Computed values

- h-BN (P6₃/mmc, #194), vacancy–H complex (V_B–Hᵢ), experimental lattice parameters, charge state 0, Cs symmetry: PBEsol hydrogen–nitrogen bond distance in the defect center 1.039 Å, H···N distance from the defect H atom to the nearest acceptor it points toward 1.947 Å
- perovskite BiScO3, stress-free, space group R3c, pseudocubic axes a ≤ b ≤ c: PBEsol on r2SCAN+rVV10 geometries (remark: this method missed its lab check) optical dielectric constant ε_opt (E ∥ a) 6.14, bb component of the electronic dielectric tensor 6.14, cc component of the high-frequency dielectric tensor ε∞ 6.14